Calculated properties

| formula | system | theory | remark | result |
|---|---|---|---|---|
| TaN(001)/m-HfO2(001)/TaN(001) stack | N atom (bonded to 1 Al at 1.86 Å and 3 Ta at 2.11 to 2.34 Å; bonded to the added Al; in the electrode's outer plane) at Al on Ta's site (0.3 Å outside the electrode's outer plane) in a stack | PBEsol ΔSCF on r2SCAN geometries | atoms' shifts narrowly missed their lab check; one small model of the interface; the stack has a lower, rebuilt form; includes a wider rearrangement of the stack | N 1s CEBE (zero at EF, scale calibrated to one measured line) 396.94 eV; ΔEB(N 1s) relative to the electrode-interior average without the defect -1.07 eV; initial-state component of the N 1s binding-energy shift, referenced to the average peak position inside the electrode in the defect-free structure -1.23 eV; final-state shift ΔE_final(N 1s) from the defect-free electrode-interior average 0.16 eV |
| a-Zr2Al2O7 | one Kr atom | r2SCAN+rVV10 | not checked against measurements; a learned potential made the glass; in some cells the gas only turns or shifts at the saddle, or a lower path may be missing, or what the saddle joins is unconfirmed, or the barrier is only a lower bound for its path | median percolation barrier for permeation through 5 glass cells, each measured from the free gas 6.28 eV; median ZPE-corrected permeation barrier over 5 cells, from the free gas to the highest point of the easiest path through the amorphous network 6.31 eV; median Ea for diffusion (highest transition state on the easiest route through the glass vs. the most stable site, n = 5 cells) 4.43 eV; ZPE-corrected Ea for diffusion (energy maximum on the lowest-barrier route through the amorphous solid, relative to the deepest site, median of 5 cells) 4.43 eV |
| HfO2 | recoiling Hf atom, baddeleyite-type P2_1/c (a < b < c, β = 99°), 7-fold coordinated by O, 192 atoms, T = 0 K, PKA direction [-0.6 -0.44 1], 25° from the direction toward a bonded neighbour, passing 0.9 Å from the O atom 2.0 Å ahead, one run at E_PKA = 17.2 eV | r2SCAN molecular dynamics | - | final number of hafnium vacancies (V_Hf) 0.00; final number of oxygen vacancies (V_O) 0.00; number of surviving interstitials, off-site atoms and antisites 1; N_repl (same-species replacements) 0.00; final PKA displacement 0.1 Å |
| T-phase (P42/nmc) Hf0.5Zr0.5O2 (100) film with 8 layers of metal ions and vacuum on both sides | indices in the a, b, c = 3.6, 3.6, 5.2 Å setting, Hf/Zr alternating plane by plane, after adsorption of 3 HCl per side per 37 Å² cell | PBEsol on r2SCAN+rVV10 geometries | not checked against measurements | E_surf (mean of both faces, relative to the crystal and free HCl at 0 K) -0.45 J/m^2; energy with respect to the bulk monoclinic (P21/c) phase and isolated HCl at 0 K -24.4 meV per cation; ΔE_bulk of the parent phase relative to the m-phase (P21/c) 106.7 meV per cation |